First-principles data

We ran r²SCAN on CaMg3Ni2 [P6/mmm, no. 191] and found that its average QTAIM atomic volume of Ca is 15.5 Å³, its average QTAIM atomic volume of Mg is 9.0 Å³ and its average QTAIM atomic volume of Ni is 36.7 Å³.
We ran r²SCAN on NaEuP2S6 [P-1, no. 2] and found that its average QTAIM atomic volume of Na is 10.6 Å³, its average QTAIM atomic volume of Eu is 18.2 Å³, its average QTAIM atomic volume of P is 10.6 Å³ and its average QTAIM atomic volume of S is 31.1 Å³.
We ran r²SCAN on Ba2Pt3AgIn4 [P-4m2] and found that its average QTAIM atomic volume of Ba is 26.5 Å³, its average QTAIM atomic volume of Pt is 29.5 Å³, its average QTAIM atomic volume of Ag is 23.2 Å³ and its average QTAIM atomic volume of In is 21.4 Å³.
We ran r²SCAN+rVV10 on Fr2Tl3Br5 [C2/m, no. 12] and found that its average QTAIM atomic volume of Fr is 44.5 Å³, its average QTAIM atomic volume of Tl is 34.6 Å³ and its average QTAIM atomic volume of Br is 42.4 Å³.
When MoNi2Au [P4/mmm, no. 123] is calculated with r²SCAN, the average QTAIM atomic volume of Mo is 13.7 Å³, the average QTAIM atomic volume of Ni is 11.6 Å³ and the average QTAIM atomic volume of Au is 16.9 Å³.
We ran r²SCAN+rVV10 on CsY(SeO3)Cl2 [P21/c] and found that its average QTAIM atomic volume of Cs is 38.2 Å³, its average QTAIM atomic volume of Y is 12.7 Å³, its average QTAIM atomic volume of Se is 18.5 Å³, its average QTAIM atomic volume of Cl is 35.9 Å³ and its average QTAIM atomic volume of O is 15.5 Å³.
We ran r²SCAN on YMg2In [P4/mmm, no. 123] and found that its average QTAIM atomic volume of Y is 19.5 Å³, its average QTAIM atomic volume of Mg is 16.2 Å³ and its average QTAIM atomic volume of In is 45.5 Å³.
When NaAgCdF4 [Imma, no. 74] is calculated with r²SCAN, the average QTAIM atomic volume of Na is 7.9 Å³, the average QTAIM atomic volume of Ag is 24.0 Å³, the average QTAIM atomic volume of Cd is 14.7 Å³ and the average QTAIM atomic volume of F is 15.8 Å³.
When Ti2Ta4Nb [P-1] is calculated with r²SCAN, the average QTAIM atomic volume of Ti is 12.3 Å³, the average QTAIM atomic volume of Ta is 20.4 Å³ and the average QTAIM atomic volume of Nb is 18.4 Å³.
We ran r²SCAN+rVV10 on CsCd5Cl11 [C2/m, no. 12] and found that its average QTAIM atomic volume of Cs is 37.4 Å³, its average QTAIM atomic volume of Cd is 16.9 Å³ and its average QTAIM atomic volume of Cl is 30.3 Å³.
When Eu2GeSe4 [P2_1, no. 4] is calculated with r²SCAN+rVV10, the average QTAIM atomic volume of Eu is 20.9 Å³, the average QTAIM atomic volume of Ge is 14.9 Å³ and the average QTAIM atomic volume of Se is 33.5 Å³.
When LaYAg3 [Cmcm] is calculated with r²SCAN, the average QTAIM atomic volume of La is 23.8 Å³, the average QTAIM atomic volume of Y is 18.4 Å³ and the average QTAIM atomic volume of Ag is 27.3 Å³.
When Bi4As2Se3 [P-3m1, no. 164] is calculated with r²SCAN+rVV10, the average QTAIM atomic volume of Bi is 25.2 Å³, the average QTAIM atomic volume of As is 27.8 Å³ and the average QTAIM atomic volume of Se is 31.9 Å³.
We ran r²SCAN on Ni13Ga2 [P-1] and found that its average QTAIM atomic volume of Ni is 10.8 Å³ and its average QTAIM atomic volume of Ga is 11.0 Å³.
We ran r²SCAN on LaPdAgZn [R3m, no. 160] and found that its average QTAIM atomic volume of La is 23.1 Å³, its average QTAIM atomic volume of Pd is 23.5 Å³, its average QTAIM atomic volume of Ag is 23.2 Å³ and its average QTAIM atomic volume of Zn is 16.7 Å³.
We ran r²SCAN on Hf2Te [C2/m, no. 12] and found that its average QTAIM atomic volume of Hf is 19.6 Å³ and its average QTAIM atomic volume of Te is 32.9 Å³.
We ran r²SCAN on Sr2Pt4Ge3As [P-4m2, no. 115] and found that its average QTAIM atomic volume of Sr is 17.6 Å³, its average QTAIM atomic volume of Pt is 23.8 Å³, its average QTAIM atomic volume of Ge is 16.5 Å³ and its average QTAIM atomic volume of As is 18.4 Å³.
We ran r²SCAN on Sc4Nb2Ge3C3 [C2/c, no. 15] and found that its average QTAIM atomic volume of Sc is 10.5 Å³, its average QTAIM atomic volume of Nb is 13.5 Å³, its average QTAIM atomic volume of Ge is 24.8 Å³ and its average QTAIM atomic volume of C is 14.9 Å³.
When Sr10CuFe4O20 [I4/m, no. 87] is calculated with r²SCAN+U, the average QTAIM atomic volume of Sr is 16.1 Å³, the average QTAIM atomic volume of Cu is 7.7 Å³, the average QTAIM atomic volume of Fe is 6.5 Å³ and the average QTAIM atomic volume of O is 13.3 Å³.
When CsK2FeH6 [I4/mmm, no. 139] is calculated with r²SCAN, the average QTAIM atomic volume of Cs is 35.3 Å³, the average QTAIM atomic volume of K is 21.1 Å³, the average QTAIM atomic volume of Fe is 12.8 Å³ and the average QTAIM atomic volume of H is 10.3 Å³.
When Hg2PuO5 [C2/c, no. 15] is calculated with r²SCAN, the average QTAIM atomic volume of Hg is 21.0 Å³, the average QTAIM atomic volume of Pu is 14.3 Å³ and the average QTAIM atomic volume of O is 13.9 Å³.
We ran r²SCAN+rVV10 on CsAgHgS2 [Cmme] and found that its average QTAIM atomic volume of Cs is 36.8 Å³, its average QTAIM atomic volume of Ag is 23.2 Å³, its average QTAIM atomic volume of Hg is 22.3 Å³ and its average QTAIM atomic volume of S is 28.4 Å³.
When EuAu2GaAl [P4/nmm, no. 129] is calculated with r²SCAN, the average QTAIM atomic volume of Eu is 20.0 Å³, the average QTAIM atomic volume of Au is 28.9 Å³, the average QTAIM atomic volume of Ga is 15.9 Å³ and the average QTAIM atomic volume of Al is 9.2 Å³.
We ran r²SCAN on MgHf3 [I4/mmm, no. 139] and found that its average QTAIM atomic volume of Mg is 6.2 Å³ and its average QTAIM atomic volume of Hf is 26.8 Å³.
When CsRb2AgS2 [Pnnm] is calculated with r²SCAN+rVV10, the average QTAIM atomic volume of Cs is 37.5 Å³, the average QTAIM atomic volume of Rb is 28.1 Å³, the average QTAIM atomic volume of Ag is 32.5 Å³ and the average QTAIM atomic volume of S is 37.6 Å³.
When Li2BaSb2 [I4/mmm, no. 139] is calculated with r²SCAN+rVV10, the average QTAIM atomic volume of Li is 3.9 Å³, the average QTAIM atomic volume of Ba is 29.4 Å³ and the average QTAIM atomic volume of Sb is 48.4 Å³.
We ran r²SCAN on Na2YOsO6 [P2_1/c, no. 14] and found that its average QTAIM atomic volume of Na is 8.3 Å³, its average QTAIM atomic volume of Y is 12.4 Å³, its average QTAIM atomic volume of Os is 9.3 Å³ and its average QTAIM atomic volume of O is 14.5 Å³.
When HfPt2Zn2 [Fddd, no. 70] is calculated with r²SCAN, the average QTAIM atomic volume of Hf is 13.0 Å³, the average QTAIM atomic volume of Pt is 21.7 Å³ and the average QTAIM atomic volume of Zn is 12.8 Å³.
When Rb2AgHgF6 [Fm-3m, no. 225] is calculated with r²SCAN, the average QTAIM atomic volume of Rb is 26.1 Å³, the average QTAIM atomic volume of Ag is 14.7 Å³, the average QTAIM atomic volume of Hg is 16.9 Å³ and the average QTAIM atomic volume of F is 15.3 Å³.
We ran r²SCAN on Ni3RhZn4 [Pmmm, no. 47] and found that its average QTAIM atomic volume of Ni is 12.2 Å³, its average QTAIM atomic volume of Rh is 16.0 Å³ and its average QTAIM atomic volume of Zn is 11.0 Å³.
When Zr2Ti2GaC3 [P63/mmc] is calculated with r²SCAN, the average QTAIM atomic volume of Zr is 11.4 Å³, the average QTAIM atomic volume of Ti is 9.9 Å³, the average QTAIM atomic volume of Ga is 23.6 Å³ and the average QTAIM atomic volume of C is 14.1 Å³.
We ran r²SCAN on CaAgP [P4/nmm, no. 129] and found that its average QTAIM atomic volume of Ca is 13.9 Å³, its average QTAIM atomic volume of Ag is 18.3 Å³ and its average QTAIM atomic volume of P is 29.3 Å³.